Calculations on the (010) surface of C16H20CoN14S2 [P-1] (ending in H (out of 3 H) over 2 H (out of H2N2), C (out of CH), C, H (out of CH), 2 N (out of H2N2), 2 H (out of 3 H) and CHN) with r²SCAN+rVV10 yield a Δz of surface H (positive away from the slab center) of -0.05 angstrom.
With DFT-r2SCAN, we obtain for a (010)-oriented YGe2 surface [#65] (Ge-terminated, with Y, Ge and Ge beneath) a γ_surf of 0.67 J/m2.
With r²SCAN with HSE06 band edges, we obtain for Be vacancy in MgBeSn2P4 [I-4] (in the growth that favours it most) a charge-state +4 formation energy (E_F at the VB maximum) of 1.75 eV, a charge-state +3 formation energy (E_F at the VB maximum) of 1.42 eV, a charge-state +2 formation energy (E_F at the VB maximum) of 0.96 eV, a charge-state +1 formation energy (E_F at the VB maximum) of 1.34 eV, a charge-state 0 formation energy (E_F at the VB maximum) of 2.01 eV and a charge-state -1 formation energy (E_F at the VB maximum) of 3.34 eV.
With DFT-r2SCAN, we obtain for a self-trapped electron polaron in 9R-barium metasilicate a self-trapping energy of 1.12 eV, an E_c − E_t of 3.51 eV, a distortion energy E_dist of 2.39 eV and a barrier height for site-to-site hopping of 0.74 eV.
Calculations on a Mg interstitial in cubic diamond (carbon) with DFT-HSE06 (remark: further charges may be stable) yield a (+2/+1) charge transition level above the VBM of 2.31 eV, a (+2/+1) charge transition level below the CBM of 2.99 eV, a (+1/0) charge transition level above the VBM of 3.03 eV and a donor ionization energy (+1/0) of 2.27 eV.
With r²SCAN+rVV10 with HSE06 band edges, we obtain for Be on B's site in BPS4 [I222] (remark: further charges may be stable) an acceptor ionization energy (0/−1) of 0.94 eV and a (0/−1) charge transition level below the CBM of 2.14 eV.
With DFT-r2SCAN, we obtain for a (100)-oriented Zn2AgMg8 surface [#12] (MgZn-terminated, with Mg beneath) a Δz of surface Mg (positive away from the slab center) of -0.01 angstrom and a Δz of surface Zn (positive away from the slab center) of -0.20 angstrom.
With r²SCAN with HSE06 band edges, we obtain for Ge on N's site in Ge3N4 [P31c] (site 6c at 0.0 0.68 0.04) (remark: further charges may be stable) a (+3/+1) charge transition level above the VBM of 1.54 eV, a (+3/+1) charge transition level below the CBM of 2.25 eV, a (+1/−1) charge transition level above the VBM of 2.11 eV and a (+1/−1) charge transition level below the CBM of 1.68 eV.
Calculations on a (101)-oriented PdTa surface [#129] (Ta-terminated, with Pd beneath) with DFT-r2SCAN yield a Δz of surface Ta (positive away from the slab center) of -0.36 angstrom.
With DFT-HSE06, we obtain for a (100)-oriented surface of SO3 (sulfuric anhydride) [#14] (terminated by 2 O, with S beneath, from the bulk band edges) an EA of 3.10 eV.
Calculations on Ti-site vanadium in n = 2 Ruddlesden–Popper Ti2Sr3O7 with r²SCAN with HSE06 band edges yield a number of unpaired electrons per defect of charge +1 of 0.00, a number of unpaired electrons per defect of charge 0 of 1 and a number of unpaired electrons per defect of charge -1 of 2.
With r²SCAN with HSE06 band edges, we obtain for O-site F in Bi7Ba10Sb3O30 [#2] (atomic position 2i: 0.37, 0.57, 0.12) (remark: further charges may be stable) a (+1/−1) charge transition level above the VBM of 0.92 eV and a (+1/−1) charge transition level below the CBM of 0.53 eV.
Calculations on the (111) surface of Gd2V2O7 [Fd-3m] (ending in 3 O over GdV3) with DFT-r2SCAN yield a vacuum work function of 3.16 eV.
With r²SCAN with HSE06 band edges, we obtain for interstitial P in CaCuP [P63/mmc] (in the growth that favours it most) (remark: further charges may be stable) a charge-state 0 formation energy (E_F at the VB maximum) of 1.32 eV, a charge-state -1 formation energy (E_F at the VB maximum) of 1.33 eV, a charge-state -2 formation energy (E_F at the VB maximum) of 1.95 eV and a charge-state -3 formation energy (E_F at the VB maximum) of 2.73 eV.
With DFT-r2SCAN, we obtain for Cu and Ni on each other's sites in NiCu2Zn [P4/mmm] (charge: 0) an energy required to interchange two atoms on nearby lattice sites of 0.17 eV.
With DFT-r2SCAN, we obtain for a neutral B vacancy defect in IrV2B2 [#58] (4g site at (0.38, 0.27, 0), under B-rich conditions) a defect formation energy of 1.69 eV.
Calculations on the (20-1) surface of W2NiP3 [C2/m] (ending in P over P and W2Ni) with DFT-r2SCAN yield a vacuum work function of 5.31 eV.
With r²SCAN+rVV10, we obtain for Te2Se [#186] an E_exf of 21.4 meV Å⁻², an exfoliation energy of 102 meV per atom, an electrostatic potential step across the monolayer of 0.61 eV and a layer thickness between outermost atomic planes of 3.46 angstrom.
With DD-RSH-CAM, we obtain for a H interstitial in Ga2CaAs2 [#194] an acceptor ionization energy (0/−1) of 0.00 eV and a (0/−1) charge transition level below the CBM of 0.49 eV.
With r²SCAN+U, we obtain for the (110) surface of Cs2V5O13 [I4mm] (ending in O over O, half a plane of Cs, V and 2 O, from the bulk band edges) an EA of 4.43 eV.
With DFT-HSE06, we obtain for a (001)-oriented CoZnSr3O6 surface [#15] (O-terminated, with SrZn beneath, from the bulk band edges) an ionisation energy of 5.23 eV.
Calculations on a (001)-oriented AlCoFe14 surface [#65] (terminated by 4 Fe, with 4 Fe and 4 Fe beneath) with DFT-r2SCAN yield a vacuum work function of 4.87 eV.
With r²SCAN with HSE06 band edges, we obtain for P-site N in Mg3P2 (trimagnesium diphosphide) [#206] (8a (0, 0, 0)) a number of unpaired electrons per defect of charge +1 of 1 and a number of unpaired electrons per defect of charge 0 of 0.00.
Calculations on a (101)-oriented Bi2Pt4Ti3Sb2 surface [#121] (Bi-terminated, with Pt beneath, from the bulk band edges) with DFT-r2SCAN yield an EA of 3.82 eV.